Computed values

Calculations on orthorhombic B1 Fe1 O4 Pt1 (Pnma) with PBE+U yield a magnetic moment per atom of 0.00 μB per atom.

With PBE+U, we obtain for orthorhombic Eu2 Pd5 Sn4 (Cmce) a magnetic moment per atom of 1.30 μB per atom.

With GGA-PBE, we obtain for monoclinic Co1 Fe2 Mn1 (P2/m) a magnetic moment per atom of 2.01 μB per atom.

With GGA-PBE, we obtain for tetragonal As2 Fe2 K1 (I4/mmm) a magnetic moment per atom of 0.34 μB per atom.

With PBEsol+U, we obtain for orthorhombic Al1 Ba4 Fe1 Nb2 O12 (Amm2) (+4.5% uniaxial strain along [010]) a magnetic moment per atom of 0.25 μB per atom.

With r²SCAN, we obtain for tetragonal O6 Ru1 Sr2 Ti1 (I4/m) (+2.4% biaxial strain in the (001) plane) a magnetic moment per atom of 0.20 μB per atom.

Experimentally, Ni3Pt (Pm-3m) has a saturation moment per atom of 0.38 μB (Cu3Au type (L1_2), ordered, annealed, ordered; extrapolated to 0 K). Calculations on L12 Ni3Pt (Pm-3m) with GGA-PBEsol yield a magnetic moment per atom of 0.60 μB per atom.

With GGA-PBEsol, we obtain for monoclinic Cr2 Cu1 S2 Te2 (Cm) a magnetic moment per atom of 0.74 μB per atom.

Calculations on tetragonal As2 Ba1 Mn2 (I4/mmm) (+1% biaxial strain in the (110) plane) with GGA-PBEsol yield a magnetic moment per atom of 0.00 μB per atom.

With LDA, we obtain for monoclinic Co1 Fe3 Pt8 (P2/m) (remark: not the ground state) a magnetic moment per atom of 1.09 μB per atom.

With GGA-PBEsol, we obtain for orthorhombic Cu1 S1 Se1 V1 (Pmm2) (+1% biaxial strain in the (001) plane) a magnetic moment per atom of 0.50 μB per atom.

Calculations on orthorhombic O5 V1 W1 (Amm2) (on the lattice of SnWO5) with GGA-PBEsol yield a magnetic moment per atom of 0.13 μB per atom.